{"compound": "trigonal ordered Hf₀.₅Zr₀.₅S₀.₂₅Se₁.₇₅", "space_group": "P3m1, #156", "system": "ε_biax = +1.5% in the (0001) plane", "method": "PBEsol0", "calculated band gap [eV]": 1.73}
{"compound": "orthorhombic CaSnSb₂O₈", "space_group": "Cmmm, #65", "method": "B3PW91", "calculated smallest direct gap [eV]": 2.711}
{"compound": "orthorhombic Ti₂OF₅", "space_group": "Imm2, #44", "method": "BEEF-vdW", "density of states within about 0.2 eV of the Fermi level [states/eV per atom]": 0.409, "spin polarisation near the Fermi level [%]": 96.12, "largest spin moment on one atom [μB]": 0.500}
{"compound": "rhombohedral IrCo₄Ni₂", "space_group": "R3m, #160", "method": "BEEF-vdW", "remark": "doubtful: it includes the strain energy of another functional's geometry", "energy of formation [eV per atom]": 0.06}
{"compound": "Ti2Se3Te", "space_group": "P-6m2", "system": "+1.2% uniaxial strain along [0001]", "method": "rev-vdW-DF2", "volume [Å³ per atom]": 23.2}
{"compound": "cubic Ba₄Ni", "space_group": "Pm3̄m, #221", "method": "HSE06", "lowest optical phonon at the zone centre (negative if imaginary) [cm⁻¹]": 49.32}
{"compound": "UAl2", "space_group": "Fd-3m", "system": "+2% uniaxial strain along [001]", "method": "HISS", "density of states within about 0.2 eV of the Fermi level [states/eV per atom]": 0.274, "spin polarisation near the Fermi level [%]": -33.90, "largest spin moment on one atom [μB]": 2.518}
{"compound": "Ni3Sb4", "space_group": "C2/m", "system": "at 7.5 GPa", "method": "r2SCAN", "reflectance at 589 nm [%]": 59.39, "refractive index at 589 nm": 2.595, "extinction coefficient at 589 nm": 3.555, "refractive index at 193 nm": 1.174, "extinction coefficient at 193 nm": 2.554}
{"compound": "hexagonal tribromoborane", "space_group": "P6₃/m, #176", "system": "under 8 GPa pressure", "method": "HSE06+D3", "bulk modulus [GPa]": 44}
{"compound": "trigonal manganese silicon telluride", "space_group": "P3̄1c, #163", "system": "under 6 GPa pressure", "method": "PBEsol", "remark": "not the ground state", "change in volume [%]": -15.81}
{"compound": "tetragonal ordered PbSn₀.₅Si₀.₅As₂", "space_group": "I4̄, #82", "method": "MS0", "energy of formation [eV per atom]": 0.11}
{"compound": "monoclinic BiAlB₂O₆", "space_group": "C2, #5", "system": "sheared by +3.38% between the [100] and [010] axes", "method": "SevenNet-l3i5 (machine-learned potential)", "remark": "doubtful: it relaxed to a cell whose proportions differ from the given one's by over 8%", "energy relative to the unstrained cell [meV/atom]": 1.732, "shear stress [GPa]": 1.071}
{"compound": "tetragonal ordered Ba₂.₅Sr₁.₅CaZn", "space_group": "I4mm, #107", "system": "I4mm ordered phase, 47% dissimilar pairs", "method": "HSE12s+SOC", "remark": "doubtful: it includes the strain energy of another functional's geometry", "energy relative to the Imm2 order [meV/atom]": -7.474}
{"compound": "tetragonal Sc₅Sb₄Se", "space_group": "I4/m, #87", "method": "AM05", "volume [Å³ per atom]": 23.5}
{"compound": "orthorhombic magnesium sesquicarbide", "space_group": "Pnnm, #58", "system": "under 6 GPa pressure", "method": "PBEsol", "calculated band gap [eV]": 1.50}
{"compound": "triclinic C₆H₁₈N₈O₆S₂", "space_group": "P1̄, #2", "method": "r2SCAN+D3(BJ)", "remark": "doubtful: the cell isn't fully relaxed", "calculated smallest direct gap [eV]": 3.342}